Q: What does r²SCAN on r²SCAN+rVV10 geometries give for a surface Hf atom (bonded to 6 O, and to F of the adsorbate; 1.1 Å below the adsorbate-free surface's top heavy atom) beside reacted WF6 (split into F5OW (with O from the slab, on Hf) and F (on Hf)) on bare monoclinic HfO2(001) (coverage 0.95 per nm²) (remark: the surface is metastable, as it has a lower form; other products may be lower)?
A: The Q_Bader of Hf (ground state) is 2.61 e and the q_Bader(Hf) with the core hole (hole charge included) is 2.75 e.